First-principles data

tetragonal Zr₂Al (space group No. 140), (310) slab | r²SCAN | surface formation energy: 1.86 J/m²